Crystal, Symmetry, System, Functional, ΔE_f [eV atom⁻¹]
monoclinic Na₃NbO₄, P2/c, -, r²SCAN, -2.43
RhH3, R-3c, no spin, r²SCAN, 0.10
BaHf2O5, I4/mcm, -, r²SCAN, -3.50
tetragonal MnPbAs, P4/nmm, -, GGA-PBE, -0.02
orthorhombic BeTa₂O₄, Pmn2₁, nonmagnetic calculation, r²SCAN, -2.53
NiPt2Ga4, P4/mmm, -, r²SCAN, -0.45
triclinic (CH₄N₂)(C₂N₂S₄), P1, -, r2SCAN+D3, 0.13
Fe2SbO6, P21, -, r²SCAN, -1.52
orthorhombic LiN, Immm, -, r²SCAN, -0.37
tetragonal MnIrZn, I4mm, -, r²SCAN, -0.33
Ru3Rh5, Cmmm, -, GGA-PBE, 0.04
tetragonal U₂Os₂C, P4/mmm, nonmagnetic calculation, r²SCAN, -0.07